[PBEsol on HSE06 geometries] baddeleyite (O2Zr), yttrium-silicon pair (Y_Zr–Si_Zr), charge 0, spin 1/2, about C1 symmetry, nucleus: Zr with 7 O at 2.05 to 2.27 Å, 2.27 Å from the atom with the most spin (remark: a lower, rearranged state exists; the isotropic part is numerically unsure by about 3 MHz; the isotropic part lacks core polarization): isotropic hyperfine parameter a for zirconium-91 = 5.29 MHz
[PBEsol on HSE06 geometries] HfO4Zr (Pc, no. 7), silicon-lanthanum pair (Si_Hf–La_Zr), polar orthorhombic phase, Hf and Zr in alternate (001) planes, charge 0, spin 1/2, about C1 symmetry, nucleus: Zr with 7 O at 2.03 to 2.41 Å, 2.05 Å from the atom with the most spin (remark: a lower, rearranged state exists; the isotropic part is numerically unsure by about 3 MHz; the isotropic part lacks core polarization): isotropic hyperfine parameter a for zirconium-91 = 6.82 MHz